Calculated properties

formula & space group & system & theory & remark & a$_{iso}$(⁹¹Zr) [MHz] \\
\hline
m-ZrO$_{2}$ & - & fluorine-aluminum pair ($\mathrm{F_{O}}$–$\mathrm{Al_{Zr}}$), charge +1, spin 1/2, on the O site with 3 Zr at a mean 2.09 Å, about C1 symmetry, nucleus: Zr with 7 O at 2.03 to 2.32 Å, 2.13 Å from the atom with the most spin & DD-PBE0 on HSE06 geometries & a lower, rearranged state exists; the isotropic part is numerically unsure by about 3 MHz; the isotropic part lacks core polarization & 12.9 \\
monoclinic HfO$_{2}$ & - & zirconium-tantalum pair ($\mathrm{Zr_{Hf}}$–$\mathrm{Ta_{Hf}}$), charge -1, spin 1, about C1 symmetry, nucleus: Zr with 7 O at 2.06 to 2.29 Å, part of the defect, 3.33 Å from the atom with the most spin & PBEsol on HSE06 geometries & hardly checked against measurements for such a metal; the isotropic part is numerically unsure by about 3 MHz; the isotropic part lacks core polarization & 5.00 \\
HfZrO4 & Pc & Y on Hf's site, polar orthorhombic phase, Hf and Zr in alternate (001) planes, charge +1, spin 1, about C1 symmetry, nucleus: Zr with 7 O at 2.06 to 2.24 Å, 4.21 Å from the atom with the most spin & PBEsol on HSE06 geometries & a lower, rearranged state exists; the defect's images may have set the spin's place; the isotropic part is numerically unsure by about 3 MHz; the isotropic part lacks core polarization & 5.02 \\
zircon-type ZrSiO$_{4}$ & - & hydrogen at an interstitial site ($\mathrm{H_{i}}$), charge 0, spin 1/2, about C1 symmetry, nucleus: Zr with 8 O at 2.16 to 2.34 Å and 1 H at 2.53 Å, with the most spin & DD-PBE0 on HSE06 geometries & hardly checked against measurements for such a metal; this charge is never the stable one; much of the isotropic part may be the PAW potential's error; the isotropic part is numerically unsure by about 3 MHz; the orbital term is left out, and may be large; the isotropic part lacks core polarization & 179 \\